Simulation summary

Q: What does r²SCAN+rVV10 with independent particles and HSE06's gap give for Ba2Se3Tl2 [R-3m] (gap: HSE06, wavelength: 589, thickness: 500)?
A: The high-frequency dielectric constant ε∞ in the independent-particle approximation is 6.46.

Q: What does DFT-PBE give for ScZrGe2 [Amm2]?
A: The volume per atom is 19.1 Å3/atom.

Q: What does r²SCAN+rVV10 give for Ga2I3 [P21/c]?
A: The total magnetic moment per atom is 0.00 μB per atom.

Q: What does r²SCAN0 give for AlF6RbTl2 [Fm-3m]?
A: The volume per atom is 17.2 Å3/atom.

Q: What does DFT-HSE06 give for NASICON-type Na3O12P3Sc2 [Cc]?
A: The E_f is -2.79 eV atom⁻¹.

Q: What does DFT-r2SCAN give for TaZn2 [P63/mmc]?
A: The E_f is -0.16 eV atom⁻¹.

Task: estimate the DFT-r2SCAN result for H6NaReSr2 [Fm-3m].
Answer: density 5.37 g/cm3 and cohesive energy Ec 3.10 eV atom⁻¹

Task: estimate the DFT-PBE result for LaO2 [Fm-3m].
Answer: E_f -2.64 eV atom⁻¹

Task: estimate the DFT-PBE result for Co2Gd6Sn [Immm].
Answer: density 8.39 g/cm3, decomposition energy ΔEd (compound minus competing phases) 21 meV atom⁻¹, cohesive energy Ec 4.23 eV atom⁻¹ and DOS at the Fermi level 0.76 per eV per atom

Task: estimate the DFT-r2SCAN result for Al6NbSc [P4/mmm].
Answer: bulk elastic modulus 110 GPa

Task: estimate the DFT-r2SCAN result for PdGa2 [Fm-3m].
Answer: bulk elastic modulus 111 GPa

Task: estimate the DFT-HSE06 result for Li2ZnTiO4 [I-4].
Answer: E_f -2.42 eV atom⁻¹

Q: What does DFT-PBE give for manganese tetrathiomolybdate [I-4]?
A: The computed Eg (direct) is 0.83 eV.

Q: What does DFT-r2SCAN give for BaGaSiH [P63mc]?
A: The E_f is -0.49 eV atom⁻¹.

Q: What does DFT-r2SCAN give for Sr2CaRuO6 [P21/c]?
A: The density is 5.03 g/cm3, the cohesive energy Ec is 5.31 eV atom⁻¹ and the DOS at the Fermi level is 0.47 per eV per atom.

Task: estimate the DFT-r2SCAN result for Co3Pt2Y [P6/mmm].
Answer: maximum atomic magnetic moment μ_max 1.98 μB, magnetic polarization J 0.68 T, unsigned degree of spin polarisation at EF 73 % and FM stabilisation energy against the most favourable competing order 29.3 meV per magnetic atom

Q: What does DFT-r2SCAN give for MoO6W [R3m]?
A: The total magnetic moment per atom is 0.00 μB per atom.

Q: What does r²SCANh give for Ba2S2O7 [Pm]?
A: The volume per atom is 15.5 Å3/atom.

Q: What does DFT-r2SCAN give for AcBiPd [F-43m]?
A: The E_f is -1.04 eV atom⁻¹.

Task: estimate the DFT-r2SCAN result for CdO4TlV [Cc].
Answer: volume per atom 18.0 Å3/atom

Q: What does r²SCAN+rVV10 give for T′-neodymium cuprate (remark: 4f levels left out)?
A: The computed Eg (direct) is 0.81 eV.

Q: What does DFT-PBE give for EuGa [Cmcm]?
A: The maximum atomic magnetic moment μ_max is 6.80 μB, the magnetic polarization J is 1.54 T, the unsigned degree of spin polarisation at EF is 51 % and the FM stabilisation energy against the most favourable competing order is 5 meV per magnetic atom.

Q: What does DFT-r2SCAN give for Ba2CdO2S2Zn [I-4m2]?
A: The E_f is -1.90 eV atom⁻¹.

Q: What does DFT-r2SCAN give for LaPa2Zn9 [R-3m]?
A: The density is 9.09 g/cm3, the decomposition energy ΔEd (compound minus competing phases) is 34 meV atom⁻¹, the cohesive energy Ec is 2.70 eV atom⁻¹ and the DOS at the Fermi level is 0.54 per eV per atom.